Calculated properties

zinc-blende carborundum, C_Si–O_C complex, 3C polytype, charge +1, spin 1/2, about C3v symmetry, nucleus: C with 3 C at 1.56 Å, part of the defect and with the most spin | PBEsol on HSE06 geometries | isotropic ¹³C hyperfine coupling constant: 32.0 MHz | b(¹³C) (where A∥ = a + 2b): 24.2 MHz | integrated spin magnetization in the atom's Voronoi volume: 0.229 electrons
C (Fd-3m), Au on C's site, charge +2, spin 1/2, about C3v symmetry, nucleus: C with 4 C at 1.52 to 1.55 Å, 2.25 Å from the atom with the most spin, mean of 3 alike | DD-PBE0 on HSE06 geometries | isotropic ¹³C hyperfine coupling constant: 31.4 MHz | b(¹³C) (where A∥ = a + 2b): 4.86 MHz | integrated spin magnetization in the atom's Voronoi volume: 0.037 electrons